Simulation summary

Crystal	Space group	Case	Theory	Remark	Result
Y2HfGeO7	Cm, No. 8	uniaxial [010] strain of -0.8%	SevenNet-0 (machine-learned potential)	-	energy difference ΔE with respect to the unstrained lattice 0.185 meV atom⁻¹; uniaxial normal stress (compression negative) -0.476 GPa
NaCl-type sodium hydride	-	uniaxial [001] strain of +2.4%	PBE+D3(BJ)	-	energy difference ΔE with respect to the unstrained lattice 1.068 meV atom⁻¹; uniaxial normal stress (compression negative) 1.087 GPa
MgCd2PAs	P3m1	+1.2% uniaxial strain along [11-20]	DFT (PBEsol)	-	energy difference ΔE with respect to the unstrained lattice 0.499 meV atom⁻¹; uniaxial normal stress (compression negative) 0.721 GPa
La2MnFeO6	R-3	-1% uniaxial strain along [0001]	PET-OMat-S (machine-learned potential)	not the ground state	energy difference ΔE with respect to the unstrained lattice 0.764 meV atom⁻¹; uniaxial normal stress (compression negative) -2.002 GPa
GeSc2Se2Te2	Imm2	+1% uniaxial strain along [010], other dimensions held	DFT (PBEsol)	-	energy difference ΔE with respect to the unstrained lattice 0.978 meV atom⁻¹; uniaxial normal stress (compression negative) 1.441 GPa
Sc7InN8	P2/m, No. 10	uniaxial [001] strain of -3.6%	PET-OMAD-S (machine-learned potential)	-	energy difference ΔE with respect to the unstrained lattice 17.12 meV atom⁻¹; uniaxial normal stress (compression negative) -13.33 GPa
GeSnSi4N8	P1, No. 1	uniaxial [100] strain of +2.4%	GFN1-xTB (tight binding)	-	energy difference ΔE with respect to the unstrained lattice 4.596 meV atom⁻¹; uniaxial normal stress (compression negative) 5.501 GPa
chromium nitride	I4/mmm, No. 139	+1.2% (001) biaxial strain	MACE-MPA-0 (machine-learned potential)	-	energy difference ΔE with respect to the unstrained lattice 2.398 meV atom⁻¹; average in-plane normal stress (+ tensile, − compressive) 3.509 GPa